Crystal, Symmetry, System, Method, Remark, Result
Cu₄MgTa, #216, (001) plane strained biaxially by +0.75%, DFT (r2SCAN), -, mean atomic volume 14 A^3/atom
AsGeLa₄Se₂, #10, -, vdW-DF-C09, -, mean density of states in a window of roughly ±0.2 eV centred on EF 0.294 states/eV per atom
BeGeP₄SnZn, #39, -, DFT (PBEsol), doubtful: it relaxed to a cell whose proportions differ from the given one's by over 8%, conduction-band effective mass 0.24 mₑ
HfO₆Pb₂Sr, #216, -, PBE0, -, computed Eg 5.0 eV
Al₂FeHf₂Ir₂Ni, #115, -, DFT (r2SCAN), -, lattice parameter a 4.336 Å; c 6.261 Å; crystallographic density Dx 12.84 g/cm^3; mean nearest-neighbour (NN) spacing 2.669 Å
ordered Al₀.₇₅Ga₀.₂₅O, #5, -, HSE12, -, computed Eg 3.6 eV
Mg2GaAl2, P2/m, -, DFT (PBEsol), -, mean density of states in a window of roughly ±0.2 eV centred on EF 0.370 states/eV per atom
TbRu2GeC, Cmcm, -, PET-OMat-S (machine-learned potential), -, mean atomic volume 16 A^3/atom